Q: What does r²SCAN+rVV10 give for a neutral sulfur vacancy (V_S) (next to 6 Sr) in ordered Ba0.25Sr0.75S (space group P4/mmm, tetragonal) (32-atom cell)?
A: The total spin moment ms of the cell is 0.000 μB and the highest spin moment of any atom is 0.000 μB.